Calculated properties

orthorhombic ordered K0.25Na0.75CN in Fmm2 by MS2 (remark: doubtful: it includes the strain energy of another functional's geometry) → energy of mixing from NaCN and KCN in the Pmmn structure 9.955 meV/atom